Simulation summary

Formula & Space group & Functional & Result \\
\hline
Np₂CaLiO₈ & C2/m, monoclinic & DFT (r2SCAN) & density of states at the Fermi level with spin-orbit coupling 0.60 per eV per atom \\
CoSr₂H₅ & I4mm, tetragonal & DFT (r2SCAN) & ab-plane hole mass 1.9 m_0; hole effective mass along the c axis 2.0 m_0 \\